Calculated properties

Q: What does DFT (r2SCAN) give for Ti4ZnAlC2 (P-6m2)?
A: The bare Drude plasma energy is 3.94 eV, the minimum unscreened plasma energy over polarizations is 1.83 eV, the lowest plasmon excitation energy is 16.38 eV, the solar absorptivity of the opaque material is 48 %, the visible transmittance T_vis at a film thickness of 10 nm is 33 % and the hyperbolic bandwidth is 0.00 eV.

Task: estimate the DFT (r2SCAN) result for LaPd7 (Fm-3m).
Answer: bare Drude plasma energy 3.71 eV, lowest plasmon excitation energy 9.21 eV, plasmonic quality factor −ε_1/ε_2 at 633 nm 0.22, solar absorptivity of the opaque material 41 %, visible transmittance T_vis at a film thickness of 10 nm 34 % and average imaginary part of the interband relative permittivity (800–2500 nm) 47

Task: estimate the DFT (r2SCAN) result for Mg8In3Ga2 (Cmmm).
Answer: bare Drude plasma energy 3.98 eV, minimum unscreened plasma energy over polarizations 3.69 eV, lowest plasmon excitation energy 11.60 eV, plasmonic quality factor −ε_1/ε_2 at 633 nm 0.07, solar absorptivity of the opaque material 34 % and visible transmittance T_vis at a film thickness of 10 nm 11 %

Q: What does DFT (r2SCAN) give for Y4Zn3Sn (R-3m)?
A: The bare Drude plasma energy is 2.95 eV, the minimum unscreened plasma energy over polarizations is 2.47 eV, the lowest plasmon excitation energy is 12.97 eV, the solar absorptivity of the opaque material is 46 %, the visible transmittance T_vis at a film thickness of 10 nm is 23 % and the hyperbolic bandwidth is 0.00 eV.

Task: estimate the DFT (r2SCAN) result for Sr2NiRhSn4 (Amm2).
Answer: bare Drude plasma energy 4.29 eV, minimum unscreened plasma energy over polarizations 3.58 eV, lowest plasmon excitation energy 12.75 eV, solar absorptivity of the opaque material 47 %, visible transmittance T_vis at a film thickness of 10 nm 35 % and hyperbolic bandwidth 0.00 eV

Q: What does DFT (r2SCAN) give for Zr5H8 (I4/m)?
A: The bare Drude plasma energy is 3.35 eV, the minimum unscreened plasma energy over polarizations is 3.20 eV, the lowest plasmon excitation energy is 18.13 eV, the plasmonic quality factor −ε_1/ε_2 at 633 nm is 0.02, the solar absorptivity of the opaque material is 47 % and the visible transmittance T_vis at a film thickness of 10 nm is 31 %.

Task: estimate the DFT (r2SCAN) result for SrMgNiGe2 (I-4m2).
Answer: bare Drude plasma energy 4.12 eV, lowest plasmon excitation energy 14.15 eV, solar absorptivity of the opaque material 50 %, visible transmittance T_vis at a film thickness of 10 nm 26 %, hyperbolic bandwidth 0.00 eV and average imaginary part of the interband relative permittivity (800–2500 nm) 17

Q: What does DFT (r2SCAN) give for PtAlSi (F-43m)?
A: The bare Drude plasma energy is 7.27 eV, the lowest plasmon excitation energy is 2.33 eV, the width of the transparent window on the high-energy side of the plasmon is 0.00 eV, the plasmonic quality factor −ε_1/ε_2 at 633 nm is 2.5, the solar absorptivity of the opaque material is 31 % and the visible transmittance T_vis at a film thickness of 10 nm is 75 %.